wolframite-type ScTaO₄, substitutional molybdenum impurity at the tantalum site (MoTa), 1 of 4 replaced | DFT-LDA | net spin moment of the cell 1 μB | largest spin moment on one atom 0.682 μB
rhombohedral Ba₂BiTaO₆, substitutional zinc impurity at the tantalum site (ZnTa), 1 of 4 replaced | HISS (remark: doubtful) | net spin moment of the cell 0.250 μB | largest spin moment on one atom 0.023 μB
MgHg₂ZnS₄ (R3m), substitutional gold impurity at the zinc site (AuZn), 1 of 4 replaced | r²SCAN (remark: doubtful: the moment doesn't fit the electron count, so bands are partly filled on this k-mesh) | net spin moment of the cell 0.557 μB | largest spin moment on one atom 0.149 μB
As₂S₃ (Pnma), substitutional germanium impurity at the arsenic site (GeAs) (5-fold site), with 6.25% germanium | DFT-LDA (remark: doubtful) | net spin moment of the cell 0.310 μB | largest spin moment on one atom 0.055 μB
BaZrO3 (I4/mcm), Au substituting for Zr, 1 in 8 | AM05 (remark: doubtful) | net spin moment of the cell 0.109 μB | largest spin moment on one atom 0.049 μB
K₂CdSn (Cmcm), substitutional bismuth impurity at the tin site (BiSn), 1 of 8 replaced | r²SCAN (remark: doubtful) | net spin moment of the cell 0.247 μB | largest spin moment on one atom 0.014 μB
Ga3NPAs (P3m1), neutral H interstitial, 48-atom cell | HSE (remark: doubtful) | net spin moment of the cell 0.000 μB | largest spin moment on one atom 0.000 μB
CsPbBr₃ (R3̄c), substitutional bismuth impurity at the lead site (BiPb), 1 of 6 replaced | DFT-LDA (remark: doubtful) | net spin moment of the cell 0.333 μB | largest spin moment on one atom 0.066 μB
Li₃NbO₄ (I4̄3m), substitutional scandium impurity at the niobium site (ScNb), 1 of 4 replaced | GGA-PBEsol | net spin moment of the cell 2 μB | largest spin moment on one atom 0.390 μB
Ga4Al4As7Sb (Cm), neutral Al vacancy (site 4 of 4), 32-atom cell | PBEsol+SOC (remark: doubtful: the moment doesn't fit the electron count, so bands are partly filled on this k-mesh) | net spin moment of the cell 0.780 μB | largest spin moment on one atom 0.183 μB | largest orbital moment on one atom, in size 0.003 μB
K2NaI3 (Immm), neutral K vacancy, 30-atom cell | r²SCAN | net spin moment of the cell 0.916 μB | largest spin moment on one atom 0.109 μB
CaB₂GeO₆ (R3̄), substitutional bismuth impurity at the germanium site (BiGe), 1 of 4 replaced | GGA-PBEsol | net spin moment of the cell 1 μB | largest spin moment on one atom 0.155 μB
CrAl (Fd3̄m), substitutional manganese impurity at the chromium site (MnCr), 1 of 16 replaced | LAK (remark: doubtful: the moment doesn't fit the electron count, so bands are partly filled on this k-mesh) | net spin moment of the cell 0.805 μB | largest spin moment on one atom 3.507 μB
Ga₄P₃Sb (P3m1), neutral vacant phosphorus site (VP) (site 3 of 3), 32-atom host supercell | HSE (remark: doubtful) | net spin moment of the cell 0.500 μB | largest spin moment on one atom 0.095 μB
LaHCl2 (R3m), neutral La interstitial, 28-atom cell | rVV10 | net spin moment of the cell 3 μB | largest spin moment on one atom 0.430 μB
KPO₂H₂ (C2/c), neutral vacant hydrogen site (VH), 24-atom host supercell | HLE17 | net spin moment of the cell 1 μB